With r2SCAN+rVV10 with HSE06 band edges, we obtain for a Li antisite on the Ba site in As1 Ba1 Li1 (P-6m2) (growth conditions giving the lowest defect formation energy) an E_form (EF at midgap) of 1.60 eV.

With r2SCAN+rVV10, we obtain for Nb3TeI7 (P3m1) an E_exf of 17.9 meV/Å^2, an E_exf of 83 meV/atom, a ΔV_vac across the monolayer of 0.66 eV, a layer thickness d (between outermost atomic centres) of 3.94 Å and a single-layer strain on separation from the parent crystal of 0.0 %.